Q: What does r2SCAN+rVV10 give for the band of the O-H stretch of weakly hydrogen-bonded OH bonded to Si (the lower in wavenumber of 2 such; one mode per cell) at the reacting site before the step Ge-O-H* + HfCl4 → Ge-O-HfCl3* + HCl (earlier: GeCl4 binds at O-H and loses Cl as HCl, then H2O replaces the grafted group's Cl with OH, releasing HCl (three times)) on α-cristobalite SiO2(101) with 4.9 single silanols per nm² (1.6 nm² cell) (remark: not checked against measurements)?
A: The IR band intensity per simulation cell (electric field along the surface normal) is 19 km/mol.